Simulation summary

We ran ωB97M-V//r²SCAN+rVV10 on the reaction Zr* + 4 F* + 4 SiBr4(g) → Zr vacancy + ZrBr4(g) + 4 SiFBr3(g) at a top Zr atom (originally bonded to 6 F) on ZrF4 (β polymorph), (100) surface (1.54 nm² cell) (remark: r2SCAN+rVV10 missed its lab check on which materials etch) and found that its overall energy of reaction per atom etched is 2.20 eV.

When the reaction Sc* + 3 F* + 2 H(Me2amd)(g) → Sc vacancy + ScF(Me2amd)2(g) + 2 HF(g) (Me2amd = N,N'-dimethylacetamidinate) at a top Sc atom (originally bonded to 5 F) on fivefold site of ScF3(100) (1.62 nm² cell) is calculated with ωB97M-V//r²SCAN+rVV10 (remark: r2SCAN+rVV10 missed its lab check on which materials etch; the vacancy's form may be peculiar to r2SCAN+rVV10), the overall energy of reaction per atom etched is 5.82 eV.

We ran RPBE//r²SCAN+rVV10 on the reaction Hf* + 4 F* + 4 HI(g) → Hf vacancy + HfI4(g) + 4 HF(g) at a top Hf atom (originally bonded to 5 F and 1 O) on non-crystalline HfO2 with 6.7 F atoms per square nanometre (1.19 nm² cell) (remark: r2SCAN+rVV10 missed its lab check on which materials etch; one patch of a glass that a learned potential made; the surface is metastable, as it has a lower form) and found that its overall energy of reaction per atom etched is 3.00 eV.

When the reaction Ru* + 2 Hacac(g) → Ru(acac)2(g) + H2(g) at the added Ru atom (originally bonded to 3 Ru) on Ru(0001) with an adatom (1.57 nm² cell) is calculated with RPBE//r²SCAN+rVV10 (remark: not checked against measurements; its electronic state is in doubt), the overall energy of reaction per atom etched is 0.79 eV.

We ran rev-vdW-DF2//r²SCAN+rVV10 on the reaction Zr* + 4 F* + 3 SiCl4(g) → Zr vacancy + ZrFCl3(g) + 3 SiFCl3(g) at a top Zr atom (originally bonded to 6 F) on amorphous ZrF4 (1.39 nm² cell) (remark: r2SCAN+rVV10 missed its lab check on which materials etch; one site of one small amorphous model) and found that its overall energy of reaction per atom etched is 1.63 eV.

When the reaction Ga* + 3 HCl(g) + NH3(g) → Ga vacancy holding 3 H + GaCl3(NH3)(g) at a top Ga atom (originally bonded to 3 O) on pristine β-Ga2O3(010) (1.37 nm² cell) is calculated with HSE06-D3(BJ)//r²SCAN+rVV10 (remark: not checked against measurements; the surface is metastable, as it has a lower form), the overall energy of reaction per atom etched is -5.39 eV.

When the reaction Zr* + 4 F* + H2(g) → Zr vacancy + ZrHF3(g) + HF(g) at a top Zr atom (originally bonded to already come out onto the surface, 6.4 Å from its site, and has 6 F) on fluorinated monoclinic ZrO2(-111), with 18.0 F per nm² (in a rebuilt form of the surface, 1.33 nm² cell) is calculated with HSE06-D3(BJ)//r²SCAN+rVV10 (remark: r2SCAN+rVV10 missed its lab check on which materials etch; the surface has many rebuilt forms, and lower ones may exist; the surface is metastable, as it has a lower form), the overall energy of reaction per atom etched is 4.52 eV.

When the etch reaction NiCl2(s) + 2 CF3COOH(g) → Ni(CF3COO)2(g) + 2 HCl(g) of NiCl2(s) (R-3m) is calculated with HSE06-D3(BJ)//r²SCAN+rVV10 (remark: only r2SCAN+rVV10 has a lab check's verdict; another spin state is close in energy), the overall energy of reaction per atom etched is 3.01 eV.

We ran HSE06-D3(BJ)//r²SCAN+rVV10 on the etch reaction AlF3(s) + en(g) → AlF3(en)(g) (en = ethylenediamine) of AlF3(s) (R-3c) (remark: only r2SCAN+rVV10 has a lab check's verdict) and found that its overall energy of reaction per atom etched is 1.05 eV.

When the reaction Ga* + 3 F* + SiCl4(g) → Ga vacancy + GaF2Cl(g) + SiFCl3(g) at a top Ga atom (originally bonded to 5 F) on amorphous-phase GaF3 (1.39 nm² cell) is calculated with rev-vdW-DF2//r²SCAN+rVV10 (remark: r2SCAN+rVV10 missed its lab check on which materials etch; one site of one small amorphous model), the overall energy of reaction per atom etched is 1.57 eV.

We ran RPBE//r²SCAN+rVV10 on the etch reaction InF3(s) + pyridine(g) → InF3(py)(g) (py = pyridine) of InF3(s) (R-3c) (remark: only r2SCAN+rVV10 has a lab check's verdict) and found that its overall energy of reaction per atom etched is 0.74 eV.

We ran rev-vdW-DF2//r²SCAN+rVV10 on the etch reaction Ni(s) + 2 PF3(g) → Ni(PF3)2(g) of bulk nickel (Fm-3m) (remark: only r2SCAN+rVV10 has a lab check's verdict) and found that its overall energy of reaction per atom etched is 1.07 eV.

When the reaction Cd* + 2 F* + SiCl4(g) → Cd vacancy + CdFCl(g) + SiFCl3(g) at a top Cd atom (originally bonded to 7 F) on CdF2 (111) surface (1.50 nm² cell) is calculated with r²SCAN+rVV10 (remark: this method missed its lab check on which materials etch), the overall energy of reaction per atom etched is 3.40 eV.

We ran rev-vdW-DF2//r²SCAN+rVV10 on the etch reaction 1/2 Cu2O(s) + Hacac(g) → Cu(acac)(g) + 0.5 H2O(g) of Cu2O(s) (Pn-3m) (remark: only r2SCAN+rVV10 has a lab check's verdict) and found that its overall energy of reaction per atom etched is 1.73 eV.

We ran rev-vdW-DF2//r²SCAN+rVV10 on the reaction Cu* + 2 Cl* + 2 NMe3(g) → Cu vacancy + CuCl2(NMe3)2(g) at a top Cu atom (originally bonded to 4 Cl) on CuCl2(001) (1.67 nm² cell) (remark: not checked against measurements; a lower magnetic state may exist; its electronic state is in doubt) and found that its overall energy of reaction per atom etched is 0.76 eV.

We ran r²SCAN+rVV10 on the reaction Hf* + 4 F* + H2(g) → HfHF3(g) + HF(g) at the added Hf atom (originally bonded to 6 F) on HfF4(100) + 1 HfF4 unit (1.52 nm² cell) (remark: this method missed its lab check on which materials etch) and found that its overall energy of reaction per atom etched is 4.27 eV.